Computed values

According to r2SCAN+rVV10, the reaction O-H* + AlMe3 → O-AlMe2* + CH4 (first ligand exchange) on α-cristobalite SiO$_{2}$(101) with 2.4 OTMS and 2.4 OH per nm² (1.63 nm² supercell) (remark: charges from the smooth valence density) has a QTAIM charge on the reacting O atom at the transition state of -1.55 e, a QTAIM charge on the reacting H atom at the transition state of 0.54 e, a QTAIM charge on the reacting Al atom at the transition state of 2.32 e and a QTAIM charge on the reacting C atom at the transition state of -0.73 e. At the r2SCAN+rVV10 level, the reaction Co(CO)3(NO) → Co(CO)2(NO)* + CO (neutral ligand's displacement) on hydroxylated monoclinic HfO$_{2}$($\bar{1}$11) surface with terminal and bridging OH densities of 2.3 and 2.3 nm⁻², respectively (1.31 nm² surface cell) shows a q$_{Bader}$ of the reacting O atom at the TS of -1.36 e, a q$_{Bader}$ of the reacting Co atom at the TS of 0.81 e and a q$_{Bader}$ of the reacting C atom at the TS of 1.06 e. At the r2SCAN+rVV10 level, the reaction OH* → O* + H* (ligand's decomposition on a metal; following H2O → OH* + H) on clean W(110) (1.13 nm² surface cell) shows a q$_{Bader}$ of the reacting O atom at the TS of -1.17 e and a q$_{Bader}$ of the reacting H atom at the TS of 0.30 e. At the r2SCAN+rVV10 level, the reaction OH* + NH3 → NH2* + H2O (surface group's replacement) on hydroxylated bixbyite In$_{2}$O$_{3}$(111), OH_br density = 3.4 nm⁻² (br = bridging) (1.78 nm² surface cell) shows a q$_{Bader}$ of the reacting O atom at the TS of -1.25 e, a q$_{Bader}$ of the reacting N atom at the TS of -1.25 e and a q$_{Bader}$ of the reacting H atom at the TS of 0.60 e. According to r2SCAN+rVV10, the reaction O-H* + O-Zr(C5H5)(NMe2)2* → (O)2Zr(C5H5)(NMe2)* + HNMe2 (later ligand exchange; following O-H* + ZrCp(NMe2)3 → O-Zr(C5H5)(NMe2)2* + HNMe2; the grafted Zr is bonded to one O and one OH of the surface) on hydroxylated hexagonal La2O3(0001), with 10.0 OH per nm² (1.20 nm² cell) (remark: other bonds change too) has a q$_{Bader}$ of the reacting O atom at the TS of -1.35 e, a q$_{Bader}$ of the reacting H atom at the TS of 0.53 e, a q$_{Bader}$ of the reacting Zr atom at the TS of 2.45 e and a q$_{Bader}$ of the reacting N atom at the TS of -1.21 e. According to r2SCAN+rVV10, the etch step CH3Cl(g) → CH3 (on 1 O) + Cl (on 1 Al), with the surface's O-Al and O-Al formed (CH3Cl breaking its C-Cl bond) on α-Al$_{2}$O$_{3}$ (0001), clean surface (1.37 nm² surface cell) has a net Bader charge on the reacting O atom at the saddle point of -1.58 e, a net Bader charge on the reacting Al atom at the saddle point of 2.56 e, a net Bader charge on the reacting C atom at the saddle point of 0.07 e and a net Bader charge on the reacting Cl atom at the saddle point of -0.65 e.